First-principles data

Formula; System; Functional; Remark; Formation energy in charge state -1 [eV]
N_O defect in melt-quenched amorphous InGaZnO4 (quench rate: 270 K/ps); site: O, original coordination: 2 Zn (1.87, 1.98 Å) + 2 In (2.08, 2.22 Å), Fermi level: CBM, reference states: ½N2 and ½O2; DFT-HSE06; "a learned potential made the glass; not checked against measurements, and a related check on crystals missed; one site in one model"; 3.99